Simulation summary

Task: estimate the ωB97M-V//ωB97X-D3(BJ) result for the ligand redistribution Rh(CH2CHCH2)(CO)2(g) + GeH4(g) → RhH(CO)2(g) + GeH3CH2CHCH2(g) (remark: not checked against measurements).
Answer: TS enthalpy at 298 K relative to separated reactants (singlet pathway, step 1 of 2) 7.9 kJ/mol

Q: What does r²SCAN give for one impact of a neutral 50 eV Ar atom on F/Si(100)-(2×1) (two F per dimer, one on each atom) (θi = 0°, aim point 0.1 Å off the centre of the largest gap between the top atoms, impact parameters 1.89 Å to Si (1.2 Å below the top) and 0.15 Å to Si (2.5 Å below the top), T = 0 K, at the instant of maximum force on the projectile) (remark: not checked against measurements; one trajectory, not a mean)?
A: The PE vs. resting slab + distant projectile is 24.22 eV.

Task: estimate the r2SCAN on r2SCAN+rVV10 geometries result for intact adsorbed SiHMe3 on bare, unpassivated (-111) surface of the monoclinic polymorph of ZrO2 (at a coverage of 0.75/nm²) (remark: at best metastable, as a reacted form is lower).
Answer: vacuum level with the adsorbate relative to that of the adsorbate-free surface -0.58 eV

Q: What does transition-state theory with Eckart tunneling on ωB97M-V//ωB97X-D3(BJ) give for the gas-phase oxidative addition of PH3 to the acetylacetonate complex Rh(C2H4)2(acac), yielding RhH(C2H4)2(acac)(PH2) (acac: acetylacetonate) (remark: this method missed its lab check on rates; may be far slower at low pressure)?
A: The log10 of the fraction of collisions leading to reaction at 100 °C (high-pressure limit) is -12.8, the log10 of the fraction of collisions leading to reaction at 200 °C (high-pressure limit) is -11.1, the log10 of the fraction of collisions leading to reaction at 300 °C (high-pressure limit) is -9.9 and the log10 of the fraction of collisions leading to reaction at 400 °C (high-pressure limit) is -9.0.

Q: What does RPBE give for O at a vacancy of Pd near Pd on Al's site in Pd2Al3 (No. 164) (single substitution at one Al site, Wyckoff 2d) (remark: not checked against measurements)?
A: The formation energy relative to that of interstitial O next to a vacancy of Al, vacancy on the 2d Al site is -0.52 eV.

Task: estimate the r2SCAN on HSE06 geometries result for a ruthenium-on-aluminum substitution (RuAl) in alpha-aluminum oxide (charge 0, spin 1/2, about C3 symmetry, nucleus: Al with 6 O at 1.85 to 1.97 Å, 2.81 Å from the atom with the most spin, mean of 3 alike).
Answer: e²qQ/h of ²⁷Al -1.57 MHz and site spin magnetisation (Voronoi-cell integration) 0.001 electrons

Task: estimate the r2SCAN+rVV10 result for the band of the O-H stretch of OH bonded to Hf (the higher in wavenumber of 2 such; one mode per cell) at the reacting site before the step O-HfCl(OH)2* + H2O → O-Hf(OH)3* + HCl (earlier: HfCl4 binds at O-H and loses Cl as HCl, then H2O replaces the grafted group's Cl with OH, releasing HCl (twice)) on α-cristobalite SiO2(101) with a single-silanol density of 4.9 nm⁻² (in-plane cell area of 1.6 nm²) (remark: such values missed their lab check in r2SCAN+rVV10).
Answer: wave number (harmonic) 3856 1/cm, anharmonic wavenumber estimated from a Morse potential 3670 1/cm and harmonic frequency of the deuterated isotopologue (D replacing H) 2809 1/cm

Task: estimate the RPBE//r2SCAN+rVV10 result for the reaction Zr* + F* + SiCl4(g) → ZrCl* + SiFCl3(g) at a top Zr atom (originally bonded to 6 F; already out on the surface, 6.4 Å from its lattice site) on F-terminated m-ZrO2(-111) (18.0 F nm⁻²) (1.33 nm² supercell with the surface rebuilt) (remark: not checked against measurements; the surface has many rebuilt forms, and lower ones may exist; the surface is metastable, as it has a lower form).
Answer: ΔE_rxn for the ligand-uptake step -0.14 eV

Task: estimate the r²SCAN result for Zr at the coincidence boundary between Cu (001) and TiN (001) (interfacial solute density of one atom per 0.83 nm², 13:9 surface cells in coincidence at 33.7°, TiN side strained by 1.5% and 1.5%) (remark: not checked against measurements; an idealized interface, with no sites tried inside the TiN).
Answer: energy change on moving the solute from a substitutional site in bulk Cu to the most stable segregation site -1.46 eV

Q: What does r2SCAN with a full core hole give for an O atom (neighbours In at 2.05 Å (which has 4 O), In at 2.14 Å (6 O), In at 2.22 Å (6 O), In at 2.51 Å (6 O)) in amorphous indium-gallium oxide (3:1 In:Ga) (melt-quench model no. 7, without defects, 1 eV smearing, energy calibration from the experimental ZnO peak position) (remark: not checked against measurements; a learned potential made the glass)?
A: The O K-edge absorption cross section at the 1st of 3 peaks is 1.01 Mb, the cross section at the 2nd of 3 maxima in the O K-edge NEXAFS is 0.87 Mb and the peak absorption cross section σ_peak at the oxygen K edge (3rd peak out of 3) is 0.49 Mb.

Q: What does ωB97M-V/SMD//B3LYP-D4 give for the second transition state in the aqueous oxidation of the Ge-Si bond of GeH2(SiH3)-SiH3 (a cluster model of SiGe) by HO2⁻ (4 further explicit waters, etchant at 1 mol/L, multistep oxidation; at this point: Ge-Si breaks)?
A: The Wiberg bond order between the central Ge and the leaving Si is 0.19, the central Ge atomic charge (IAO) is -0.35 e and the leaving Si atom charge (IAO) is 0.92 e.

Q: What does r2SCAN ΔSCF give for a metal with a share of the trapped electrons at an O vacancy (charge 0) in amorphous indium-zinc oxide (1:3 In:Zn) (remark: not checked against measurements; a learned potential made the glass; most sites may ionize in a larger cell; some sites include a lasting rearrangement of the glass)?
A: The avg. ΔBE(In 3d) (5 sites bonded to 5 O, vs. mean In BE of the defect-free film) is -0.31 eV.

Task: estimate the rev-vdW-DF2 result for Sn in place of one Si atom in the top plane of the Ni/Si-terminated NiSi(010) surface (axes b < a < c) (remark: this method missed its lab check on pure metals).
Answer: energy change on replacing one silicon atom with tin (source: solid α-tin, sink: solid silicon) -0.49 eV and E_segr from a like site at 5.0 Å depth to this site (negative if exothermic) -1.80 eV

Q: What does HSE give for In on the Si site near the a-SiO2/a-InGaZnO4 heterointerface (interface model 2) (within a-SiO2, 5.7 Å beyond interface 1, first shell of 4 O) (remark: one site in one model; shallow levels aren't counted)?
A: The thermodynamically stable charge state with EF at the valence band maximum of amorphous InGaZnO4 is 1 e and the thermodynamically stable charge state for EF at the a-InGaZnO4 CBM is -1 e.

Q: What does PBEsol on r2SCAN geometries give for an Ni atom inserted into amorphous Si4O5N2 (q = 0 e, averaged over the simulation cells) (remark: not checked against measurements; a learned potential made the glass; a saddle is unconfirmed)?
A: The migration barrier over 10 Å from the lowest-energy site is 2.36 eV.

Task: estimate the RPBE//r2SCAN+rVV10 result for the removal of one surface atom as Mo(g) on initially bare Mo(211), after adsorbing 6.2 N per nm² (0.97 nm² cell) (remark: not checked against measurements; an upper bound; its electronic state is in doubt; r2SCAN+rVV10's magnetism here may be an artefact).
Answer: ΔE_removal at the most favorable site found, with any ligands drawn from the surface 6.05 eV